compound	symmetry	functional	EFG tensor eigenvalue Vzz for Ga [×10²¹ V/m²]	η of the EFG at Ga	modulus of the gallium nuclear quadrupole coupling e²Qq/h [MHz]	highest nuclear quadrupole resonance frequency of gallium [MHz]
Y2Co14Ga3	R3m, no. 160	r2SCAN	-6.17	0.22	25.5	12.8